First-principles data

clean Cu(111), reaction [C4H9S]* + TiI4 → I* + [C4H9S]TiI3 at a full inhibitor layer of butanethiol (bound by BuSH → C4H9S* + ½ H2; 6.1 per nm²), 1.48 nm² surface unit cell, gas-phase pressure of 10 Pa by transition-state theory on r2SCAN+rVV10 (remark: not checked against measurements; a higher saddle may lie on the way; an inhibitor lifts off the surface, over an unknown barrier; from a constrained structure, not a true saddle; includes a rearrangement of the surface; the top may be a constrained point on the way into the layer; with estimated vibrations) → Arrhenius Ea of the reaction from the adsorbed state at 400 °C 2.64 eV, log10(A / s⁻¹) for the reaction from the adsorbed state at 400 °C 13.1, log10(k/s⁻¹) from the adsorbed state at 400 °C -6.6, log10(k_rev/s⁻¹) at 400 °C -4.8, log10 of the probability of reaction per gas-surface collision at 400 °C -20.4
bare NiAl(110), reaction [C4H9S]* + Hf(NMe2)4 → NMe2* + [C4H9S]Hf(NMe2)3 (Hf(NMe2)4 = tetrakis(dimethylamido)hafnium) at a full inhibitor layer of butanethiol (bound by BuSH → C4H9S* + ½ H2; 6.5 per nm²), less one molecule per cell,, 0.92 nm² cell, gas at 10 Pa by transition-state theory on rev-vdW-DF2//r2SCAN+rVV10 (remark: not checked against measurements; a lower path may exist; a surface atom is drawn up, over an unknown barrier; an inhibitor lifts off the surface, over an unknown barrier; from a constrained structure, not a true saddle; the reference layer relaxed to a lower form; with estimated vibrations) → Arrhenius Ea of the reaction from the adsorbed state at 250 °C 2.99 eV, log10(k/s⁻¹) from the adsorbed state at 250 °C -20.2, log10 of the probability of reaction per gas-surface collision at 250 °C -33.3
non-crystalline HfO₂ with 6.7 surface OH groups per square nanometer, reaction [C4H9S]* + ZrCp(NMe2)3 → NMe2* + [C4H9S]Zr(C5H5)(NMe2)2 (ZrCp(NMe2)3 = (cyclopentadienyl)tris(dimethylamido)zirconium) at a full inhibitor layer of butanethiol (bound by BuSH + OH* → C4H9S* + H2O; 3.3 per nm²), 1.19 nm² surface unit cell, gas-phase pressure of 10 Pa by transition-state theory on optB88-vdW//r2SCAN+rVV10 (remark: not checked against measurements; from a constrained structure, not a true saddle; one patch of a glass that a learned potential made; with estimated vibrations) → Arrhenius Ea of the reaction from the adsorbed state at 250 °C 1.37 eV, log10(k/s⁻¹) from the adsorbed state at 250 °C -3.5, log10(k_rev/s⁻¹) at 250 °C 3.4, log10 of the probability of reaction per gas-surface collision at 250 °C -13.0
NH₂-terminated α-cristobalite SiO₂(101) (4.9 NH₂/nm²), reaction N-H* + RuCp2 → N-Ru(C5H5)* + CpH (RuCp2 = bis(cyclopentadienyl)ruthenium), 1.63 nm² surface unit cell, gas-phase pressure of 10 Pa by transition-state theory on rev-vdW-DF2//r2SCAN+rVV10 (remark: this method missed its lab check on sticking probabilities; a higher saddle may lie on the way; the slab has a lower form; the surface is metastable, as it has a lower form) → Arrhenius Ea of the reaction from the adsorbed state at 250 °C 2.28 eV, log10(k/s⁻¹) from the adsorbed state at 250 °C -9.7, log10(k_rev/s⁻¹) at 250 °C 8.1, log10 of the probability of reaction per gas-surface collision at 250 °C -20.9
clean TiN (100) facet, reaction MoCl5 → MoCl4* + Cl* at a full inhibitor layer of CF3C2H4SH (bound by CF3C2H4SH → C3H4SF3* + ½ H2; 5.6 per nm²), less one molecule per cell,, 1.78 nm² surface unit cell, gas-phase pressure of 10 Pa by transition-state theory on optB88-vdW//r2SCAN+rVV10 (remark: not checked against measurements; its electronic state is in doubt; with estimated vibrations) → Arrhenius Ea of the reaction from the adsorbed state at 400 °C 1.38 eV, log10(k/s⁻¹) from the adsorbed state at 400 °C 0.4, log10 of the forward rate per site in s⁻¹ at 400 °C, ignoring the reverse reaction -8.7
clean Ru(0001), reaction RuO4 → RuO3* + O* at a full inhibitor layer of butanethiol (bound by BuSH → C4H9S* + ½ H2; 5.7 per nm²), 1.57 nm² surface unit cell, gas-phase pressure of 10 Pa by transition-state theory on rev-vdW-DF2//r2SCAN+rVV10 (remark: not checked against measurements; each molecule is taken to wait as the bound ion; from a constrained structure, not a true saddle; the adsorbed precursor is ionized, so this holds only at about one per cell; the inhibitors move aside, over an unknown barrier; the rate leaves out the wait in a deeper state, so may be far too fast; the top may be a constrained point on the way into the layer; with estimated vibrations) → Arrhenius Ea of the reaction from the adsorbed state at 250 °C 1.55 eV
clean W(110), reaction [C5H7O2]* + WF6 → F* + [C5H7O2]WF5* at a full inhibitor layer of acetylacetone (enol) (bound by Hacac → C5H7O2* + ½ H2; 2.7 per nm²), 1.48 nm² surface unit cell, gas-phase pressure of 10 Pa by transition-state theory on rev-vdW-DF2//r2SCAN+rVV10 (remark: not checked against measurements; the adsorbed precursor is ionized, so this holds only at about one per cell; with estimated vibrations) → Arrhenius Ea of the reaction from the adsorbed state at 400 °C 1.66 eV, log10(k/s⁻¹) from the adsorbed state at 400 °C -1.4, log10 of the forward rate per site in s⁻¹ at 400 °C, ignoring the reverse reaction -9.0
a-Si₃N₄ with an areal density of 4.3 per nm² for NH₂ and 4.3 per nm² for NH, reaction N-H* + Hf(NMe2)4 → N-Hf(NMe2)3* + HNMe2 (Hf(NMe2)4 = tetrakis(dimethylamido)hafnium) at a full inhibitor layer of phenol (bound by phenol → C6H5O* + H*; 1.7 per nm²), less one molecule per cell,, 1.16 nm² surface unit cell, gas-phase pressure of 10 Pa by transition-state theory on r2SCAN+rVV10 (remark: not checked against measurements; its edge-sharing tetrahedra may be unusually reactive; one patch of a glass that a learned potential made; the slab has a lower form; with estimated vibrations) → Arrhenius Ea of the reaction from the adsorbed state at 250 °C 0.36 eV, log10(A / s⁻¹) for the reaction from the adsorbed state at 250 °C 13.1, log10(k/s⁻¹) from the adsorbed state at 250 °C 9.7, log10(k_rev/s⁻¹) at 250 °C 9.2, log10 of the probability of reaction per gas-surface collision at 250 °C -2.5
amorphous Al2O3 with 7.2 OH per nm², reaction O-H* + SiPh(OMe)3 → O-SiPh(OMe)2* + MeOH (SiPh(OMe)3 = trimethoxy(phenyl)silane), 2.22 nm² cell, gas at 10 Pa by transition-state theory on optB88-vdW//r2SCAN+rVV10 (remark: r2SCAN+rVV10 missed its lab check on sticking probabilities; a higher saddle may lie on the way; an unconfirmed saddle; from a constrained structure, not a true saddle; one patch of a glass that a learned potential made; the saddle may be that of another motion; the slab has a lower form) → Arrhenius Ea of the reaction from the adsorbed state at 250 °C 1.20 eV, log10(k/s⁻¹) from the adsorbed state at 250 °C 0.4, log10(k_rev/s⁻¹) at 250 °C 0.1, log10 of the probability of reaction per gas-surface collision at 250 °C -4.1
bare Mo(110), reaction C8H10N* + H2 → PhNMe2 + H* at a full inhibitor layer of N,N-dimethylaniline (bound by PhNMe2 → C8H10N* + ½ H2; 2.0 per nm²), 1.54 nm² cell, gas at 10 Pa by transition-state theory on r2SCAN+rVV10 (remark: this method missed its lab check on layers' densities and losses) → Arrhenius Ea of the reaction from the adsorbed state at 250 °C 0.42 eV, log10(A / s⁻¹) for the reaction from the adsorbed state at 250 °C 9.8, log10(k/s⁻¹) from the adsorbed state at 250 °C 5.7, log10(k_rev/s⁻¹) at 250 °C 5.5, −kB d ln k_des/d(1/T) of the gaseous product at 250 °C 2.83 eV, log10 of the pre-exponential factor for product desorption in s⁻¹ at 250 °C 20.2
a-WO₃ with 4.1 OH/nm² (W native oxide model), reaction [C4H9O3P]H* + HfCl4 → [C4H9O3P]HfCl3* + HCl at a full inhibitor layer of butylphosphonic acid (bound by BuPO3H2 + OH* → PC4H10O3* + H2O; 1.4 per nm²), less one molecule per cell,, 1.46 nm² surface unit cell, gas-phase pressure of 10 Pa by transition-state theory on ωB97M-V//r2SCAN+rVV10 (remark: not checked against measurements; one patch of a glass that a learned potential made; with estimated vibrations) → Arrhenius Ea of the reaction from the adsorbed state at 250 °C 0.43 eV, log10(k/s⁻¹) from the adsorbed state at 250 °C 8.9, log10(k_rev/s⁻¹) at 250 °C 10.9, −kB d ln k_des/d(1/T) of the gaseous product at 250 °C 0.31 eV, log10(k_des/s⁻¹) of the gaseous product at 250 °C 12.9, log10 of the probability of reaction per gas-surface collision at 250 °C 0.0
Si(110), with one H on each top Si atom, reaction Si-H* + HfCl4 → Si-Cl* + HfHCl3, 1.25 nm² cell, gas at 10 Pa by transition-state theory on ωB97M-V//r2SCAN+rVV10 (remark: r2SCAN+rVV10 missed its lab check on sticking probabilities) → Arrhenius Ea of the reaction from the adsorbed state at 250 °C 1.49 eV, log10(k/s⁻¹) from the adsorbed state at 250 °C -2.4, log10(k_rev/s⁻¹) at 250 °C 7.4, log10 of the probability of reaction per gas-surface collision at 250 °C -15.2
clean Co(0001), reaction Mo(cht)(CO)3 → Mo(cht)(CO)2* + CO* (Mo(cht)(CO)3 = tricarbonyl(cycloheptatriene)molybdenum), 0.84 nm² surface unit cell, gas-phase pressure of 10 Pa by transition-state theory on optB88-vdW//r2SCAN+rVV10 (remark: r2SCAN+rVV10 missed its lab check on sticking probabilities) → Arrhenius Ea of the reaction from the adsorbed state at 250 °C 0.20 eV, log10(k/s⁻¹) from the adsorbed state at 250 °C 11.1, log10(k_rev/s⁻¹) at 250 °C 2.5, log10 of the probability of reaction per gas-surface collision at 250 °C 0.0
Si₀.₅Ge₀.₅(100)-2×1 surface with one hydrogen atom bonded to each end of every dimer, reaction MoOCl4 → MoCl4* + O*, 1.22 nm² surface unit cell, gas-phase pressure of 10 Pa by transition-state theory on r2SCAN+rVV10 (remark: this method missed its lab check on sticking probabilities; a higher saddle may lie on the way; an electron probably moves on adsorption; one random arrangement of the alloy; other bonds change too; with estimated vibrations) → Arrhenius Ea of the reaction from the adsorbed state at 250 °C 0.89 eV, log10(A / s⁻¹) for the reaction from the adsorbed state at 250 °C 13.4, log10(k/s⁻¹) from the adsorbed state at 250 °C 4.7, log10 of the forward rate per site in s⁻¹ at 250 °C, ignoring the reverse reaction -0.3
native oxide of molybdenum, modeled as amorphous MoO₃ with 4.1 OH per nm², reaction O-H* + Ru(EtCp)2 → O-Ru(EtCp)* + EtCpH (Ru(EtCp)2 = bis(ethylcyclopentadienyl)ruthenium) at a full inhibitor layer of butanethiol (bound by BuSH + OH* → C4H9S* + H2O; 4.1 per nm²), less one molecule per cell,, 1.46 nm² surface unit cell, gas-phase pressure of 10 Pa by transition-state theory on r2SCAN+rVV10 (remark: not checked against measurements; a spectator ligand has slipped on or left its metal; from a constrained structure, not a true saddle; one patch of a glass that a learned potential made; with estimated vibrations) → Arrhenius Ea of the reaction from the adsorbed state at 250 °C 1.88 eV, log10(A / s⁻¹) for the reaction from the adsorbed state at 250 °C 13.2, log10(k/s⁻¹) from the adsorbed state at 250 °C -4.9, log10 of the probability of reaction per gas-surface collision at 250 °C -14.7